Simulation summary

yttrium tungsten oxide (Y2WO6) in P2/c by r²SCAN -> ρ_calc 6.79 g cm⁻³, ΔE vs. competing phases -52 meV atom⁻¹, energy of cohesion 7.02 eV atom⁻¹; vs lab value: Y2WO6 (P21/m): density = 6.63 g/cm³
zinc tin bismuth arsenide (ZnSnBiAs) in R3m, (11-20) surface by r2SCAN+rVV10 -> surface energy γ 0.5 J m-2
Be8Ge7SiAs4P12 in P1 by r2SCANh -> volume per atom 18 A^3/atom
Nb5Sn intermetallic in Cmmm by r²SCAN -> volume per atom 19 A^3/atom